Calculated properties

Within DFT-r2SCAN, monoclinic LaScPd5PtSi (Cm, monoclinic) is found to have a mean nearest-neighbour (NN) distance of lanthanum for a coordination number of 15 of 3.169 Å and a mean nearest-neighbour (NN) distance of scandium for a coordination number of 15 of 3.164 Å.